Simulation summary

GaAl4AsSb4 in P1, (010) surface, 8.7 Å film; r2SCAN meta-GGA; electron affinity χ: 4.05 eV
GaAsP2Se6 in R3, #146, nanosheet, layer count 4; rVV10 (remark: doubtful); electron affinity χ: 4.56 eV